First-principles data

| Formula | Case | Functional | Remark | Result |
|---|---|---|---|---|
| pair of neutral In and Xe atoms in vacuum | lowest state found, head-on (180° c.m. scattering), c.m. energies | scalar-relativistic CCSD(T) | not checked against measurements; less sure, as one determinant describes the pair poorly | minimum approach distance at an energy of 1000 eV 0.740 Å; minimum approach distance at an energy of 3000 eV 0.532 Å |
| pair of neutral He and Re atoms in vacuum | lowest state found, head-on (180° c.m. scattering), c.m. energies | scalar-relativistic PBE0 | not checked against measurements | minimum approach distance at an energy of 300 eV 0.4735 Å; minimum approach distance at an energy of 1000 eV 0.299 Å; minimum approach distance at an energy of 3000 eV 0.1836 Å |
| pair of neutral Mg and Ag atoms in vacuum | lowest state found, head-on (180° c.m. scattering), c.m. energies | scalar-relativistic CCSD(T) | not checked against measurements | minimum approach distance at an energy of 1000 eV 0.514 Å; minimum approach distance at an energy of 3000 eV 0.344 Å |
| pair of neutral F and Fe atoms in vacuum | lowest state found, head-on (180° c.m. scattering), c.m. energies | scalar-relativistic PBE0 | not checked against measurements | minimum approach distance at an energy of 1 eV 1.306 Å; minimum approach distance at an energy of 3 eV 1.259 Å; minimum approach distance at an energy of 10 eV 1.151 Å; minimum approach distance at an energy of 30 eV 0.989 Å; minimum approach distance at an energy of 100 eV 0.756 Å; minimum approach distance at an energy of 300 eV 0.564 Å |
| pair of neutral Mg and Sn atoms in vacuum | lowest state found, head-on (180° c.m. scattering), c.m. energies | scalar-relativistic r2SCAN | not checked against measurements | minimum approach distance at an energy of 1000 eV 0.523 Å; minimum approach distance at an energy of 3000 eV 0.3523 Å |
| pair of neutral Sn and Ta atoms in vacuum | lowest state found, head-on (180° c.m. scattering), c.m. energies | scalar-relativistic ωB97M-V | not checked against measurements; lacks spin-orbit coupling, which matters here | minimum approach distance at an energy of 1 eV 2.085 Å; minimum approach distance at an energy of 3 eV 1.978 Å; minimum approach distance at an energy of 10 eV 1.780 Å; minimum approach distance at an energy of 30 eV 1.533 Å; minimum approach distance at an energy of 100 eV 1.242 Å |
| pair of neutral Sr and Tc atoms in vacuum | lowest state found, head-on (180° c.m. scattering), c.m. energies | scalar-relativistic MP2 | not checked against measurements | minimum approach distance at an energy of 30 eV 1.397 Å; minimum approach distance at an energy of 100 eV 1.140 Å; minimum approach distance at an energy of 300 eV 0.906 Å; minimum approach distance at an energy of 1000 eV 0.656 Å; minimum approach distance at an energy of 3000 eV 0.4674 Å |
| pair of neutral Ti and La atoms in vacuum | lowest state found, head-on (180° c.m. scattering), c.m. energies | scalar-relativistic Hartree-Fock | not checked against measurements | minimum approach distance at an energy of 3 eV 2.137 Å; minimum approach distance at an energy of 10 eV 1.761 Å; minimum approach distance at an energy of 30 eV 1.450 Å; minimum approach distance at an energy of 100 eV 1.134 Å; minimum approach distance at an energy of 300 eV 0.872 Å; minimum approach distance at an energy of 1000 eV 0.613 Å |
| pair of neutral C and F atoms in vacuum | lowest state found, head-on (180° c.m. scattering), c.m. energies | scalar-relativistic ωB97M-V | not checked against measurements | minimum approach distance at an energy of 1 eV 0.929 Å; minimum approach distance at an energy of 3 eV 0.899 Å; minimum approach distance at an energy of 10 eV 0.826 Å; minimum approach distance at an energy of 30 eV 0.715 Å; minimum approach distance at an energy of 100 eV 0.557 Å; minimum approach distance at an energy of 300 eV 0.4008 Å |
| pair of neutral B and La atoms in vacuum | lowest state found, head-on (180° c.m. scattering), c.m. energies | scalar-relativistic CCSD(T) | not checked against measurements | minimum approach distance at an energy of 1 eV 1.636 Å; minimum approach distance at an energy of 3 eV 1.540 Å; minimum approach distance at an energy of 10 eV 1.352 Å; minimum approach distance at an energy of 30 eV 1.135 Å; minimum approach distance at an energy of 100 eV 0.870 Å; minimum approach distance at an energy of 300 eV 0.629 Å |
| pair of neutral Ag and La atoms in vacuum | lowest state found, head-on (180° c.m. scattering), c.m. energies | scalar-relativistic CCSD(T) | not checked against measurements | minimum approach distance at an energy of 1 eV 2.148 Å; minimum approach distance at an energy of 3 eV 2.010 Å; minimum approach distance at an energy of 100 eV 1.221 Å; minimum approach distance at an energy of 300 eV 0.983 Å; minimum approach distance at an energy of 1000 eV 0.728 Å |
| pair of neutral Ni and Cd atoms in vacuum | lowest state found, head-on (180° c.m. scattering), c.m. energies | scalar-relativistic MP2 | not checked against measurements; less sure, as one determinant describes the pair poorly | minimum approach distance at an energy of 30 eV 1.360 Å |
| pair of neutral Br and La atoms in vacuum | lowest state found, head-on (180° c.m. scattering), c.m. energies | scalar-relativistic CCSD(T) | not checked against measurements | minimum approach distance at an energy of 1000 eV 0.691 Å; minimum approach distance at an energy of 3000 eV 0.4864 Å |
| pair of neutral C and Zn atoms in vacuum | lowest state found, head-on (180° c.m. scattering), c.m. energies | scalar-relativistic r2SCAN | not checked against measurements | minimum approach distance at an energy of 1000 eV 0.3532 Å; minimum approach distance at an energy of 3000 eV 0.217 Å |
| pair of neutral Li and Ru atoms in vacuum | lowest state found, head-on (180° c.m. scattering), c.m. energies | scalar-relativistic PBE0 | not checked against measurements | minimum approach distance at an energy of 1 eV 1.635 Å; minimum approach distance at an energy of 3 eV 1.437 Å; minimum approach distance at an energy of 10 eV 1.166 Å; minimum approach distance at an energy of 30 eV 0.943 Å; minimum approach distance at an energy of 100 eV 0.701 Å; minimum approach distance at an energy of 300 eV 0.4984 Å |
| pair of neutral Sc and Kr atoms in vacuum | lowest state found, head-on (180° c.m. scattering), c.m. energies | scalar-relativistic r2SCAN | not checked against measurements | minimum approach distance at an energy of 1 eV 2.368 Å; minimum approach distance at an energy of 3 eV 2.045 Å; minimum approach distance at an energy of 10 eV 1.714 Å; minimum approach distance at an energy of 30 eV 1.407 Å; minimum approach distance at an energy of 100 eV 1.076 Å; minimum approach distance at an energy of 300 eV 0.808 Å |
| an isolated pair of neutral As and Ag atoms | lowest electronic state found, head-on collision, by centre-of-mass energy | scalar-relativistic LDA | not checked against measurements | minimum approach distance at an energy of 1000 eV 0.637 Å; minimum approach distance at an energy of 3000 eV 0.4594 Å |
| pair of neutral N and Xe atoms in vacuum | lowest state found, head-on (180° c.m. scattering), c.m. energies | scalar-relativistic Hartree-Fock | not checked against measurements | minimum approach distance at an energy of 1000 eV 0.4617 Å; minimum approach distance at an energy of 3000 eV 0.2944 Å |
| free pair of neutral nickel atoms | lowest state found, head-on (180° c.m. scattering), c.m. energies | scalar-relativistic Hartree-Fock | not checked against measurements | minimum approach distance at an energy of 3000 eV 0.377 Å |
| pair of neutral Pd and La atoms in vacuum | lowest state found, head-on (180° c.m. scattering), c.m. energies | scalar-relativistic CCSD(T) | not checked against measurements | minimum approach distance at an energy of 1000 eV 0.724 Å |
| pair of neutral Sb and Cs atoms in vacuum | lowest state found, head-on (180° c.m. scattering), c.m. energies | scalar-relativistic MP2 | not checked against measurements | minimum approach distance at an energy of 1 eV 2.574 Å; minimum approach distance at an energy of 3 eV 2.277 Å; minimum approach distance at an energy of 10 eV 1.958 Å; minimum approach distance at an energy of 30 eV 1.656 Å; minimum approach distance at an energy of 100 eV 1.313 Å; minimum approach distance at an energy of 300 eV 1.024 Å |
| pair of neutral Rb and Ru atoms in vacuum | lowest state found, head-on (180° c.m. scattering), c.m. energies | scalar-relativistic ωB97M-V | not checked against measurements | minimum approach distance at an energy of 1000 eV 0.654 Å; minimum approach distance at an energy of 3000 eV 0.4669 Å |
| an isolated pair of neutral He and Ca atoms | lowest electronic state found, head-on collision, by centre-of-mass energy | scalar-relativistic PBE0 | not checked against measurements | minimum approach distance at an energy of 1000 eV 0.2021 Å; minimum approach distance at an energy of 3000 eV 0.1026 Å |
| pair of neutral Cr and Lu atoms in vacuum | lowest state found, head-on (180° c.m. scattering), c.m. energies | scalar-relativistic r2SCAN | not checked against measurements | minimum approach distance at an energy of 1 eV 1.884 Å; minimum approach distance at an energy of 3 eV 1.705 Å; minimum approach distance at an energy of 10 eV 1.496 Å; minimum approach distance at an energy of 30 eV 1.279 Å; minimum approach distance at an energy of 100 eV 1.036 Å; minimum approach distance at an energy of 300 eV 0.830 Å |